Calculated properties

Hf5Si3 (P63/mcm), Nb substituting for Hf (15-fold site), 10% Nb by DFT-PBE => cell parameter a 7.872 Å, unit cell dimension c 5.487 Å, mean dopant-site bond length (CN = 15) 3.161 Å, change in cell volume per atom -1.114 %
CdZn3S4 (P3m1) by DFT-PBE => cell parameter a 3.922 Å, unit cell dimension c 12.94 Å, mass density 4.208 g/cm3, average distance from each atom to its closest neighbor 2.376 Å, shortest interatomic distance 2.345 Å
InGaNAs (R3m) by DFT-PBE => cell parameter a 3.716 Å, unit cell dimension c 19.85 Å, mass density 5.738 g/cm3, average distance from each atom to its closest neighbor 2.276 Å, shortest interatomic distance 2.184 Å
TiZrO4 (I-4m2) by DFT-PBEsol => cell parameter a 3.887 Å, unit cell dimension c 10.14 Å, mass density 4.400 g/cm3, average distance from each atom to its closest neighbor 1.980 Å, average distance from Ti to its 6 nearest neighbors 1.974 Å [observed: TiZrO4 (orthorhombic, Pbcn): density = 5.15 g/cm³ (theoretical density from unit cell)]
ordered Na0.5Li0.5BaAs (P-62m) by DFT-PBE => cell parameter a 8.039 Å, unit cell dimension c 9.484 Å
WMo (Pmmm) by DFT-PBEsol => cell parameter a 3.142 Å, cell length b 4.447 Å, unit cell dimension c 8.897 Å, mass density 14.95 g/cm3, average distance from each atom to its closest neighbor 2.722 Å, shortest interatomic distance 2.722 Å
hcp magnesium (P63/mmc) by DFT-PBEsol => cell parameter a 3.183 Å, unit cell dimension c 5.121 Å, mass density 1.796 g/cm3, average distance from each atom to its closest neighbor 3.152 Å, average distance from Mg to its 12 nearest neighbors 3.167 Å [observed: a = 3.209, c = 5.21 Å (hcp, 298 K), density = 1.8 g/cm³ (fibre or wire)]
Pb2PF (R-3m), S atom occupying a P lattice site, 25% S-doped by DFT (r2SCAN) => cell parameter a 4.167 Å, unit cell dimension c 18.26 Å, mean dopant-site bond length (CN = 6) 2.932 Å, change in cell volume per atom 0.448 %
MgAl2H8, Cd substituting for Al in a sheet, 1 in 8 by DFT-PBEsol => cell parameter a 5.262 Å, z_max − z_min of the atomic positions 6.830 Å, mean dopant-site bond length (CN = 4) 1.787 Å, ΔA_atom/A_atom 2.246 %
ordered AlP0.25As0.75 (Pmm2) by DFT (r2SCAN) => cell parameter a 3.979 Å, cell length b 7.959 Å, unit cell dimension c 5.618 Å
Fe3CoPtNi (P3m1) by DFT (LDA) => cell parameter a 3.974 Å, unit cell dimension c 4.960 Å
RhCu3Al8 (C2) by DFT-PBE => cell parameter a 7.708 Å, cell length b 6.077 Å, unit cell dimension c 7.942 Å